Simulation summary

* amorphous InGaZnO4 (cooled at 270 K/ps), Zn atom (neighbours O at 1.92, 1.97, 1.99 and 2.03 Å; nearest metal Zn at 2.96 Å), defect-free, quenched sample 3: LAK ΔSCF on r2SCAN geometries (remark: not checked against measurements; a learned potential made the glass) Zn 2p XPS binding energy shift vs. the mean over Zn atoms in the defect-free film -0.04 eV
* amorphous SiO2 with 4.1 OH per nm², reaction Mo(CO)6 → Mo(CO)5* + CO at a full inhibitor layer of acetic acid (bound by AcOH + OH* → C2H3O2* + H2O; 3.4 per nm²), 1.45 nm² cell: optB88-vdW//r2SCAN+rVV10 (remark: not checked against measurements; one patch of a glass that a learned potential made; the slab has a lower form) ΔE‡ relative to the separated reactants 0.56 eV, activation energy Ea referenced to the adsorbed state 1.41 eV, inhibitor-induced shift in transition-state energy (inhibited minus uninhibited surface, each at its best site) 0.42 eV, final-state energy with products adsorbed, relative to reactants at infinite separation 0.21 eV, net reaction energy with reactants and products at infinite separation 0.50 eV